{"formula": "ScIrS3", "sg": "Pnma", "xc": "r2SCAN with the gap of HSE06, with independent particles", "highest principal refractive index n_max (1310 nm)": 3.63}
{"formula": "GaAl4Sb5", "sg": "I-4", "xc": "r2SCAN with the gap of HSE06, with independent particles", "highest principal refractive index n_max (1310 nm)": 3.35}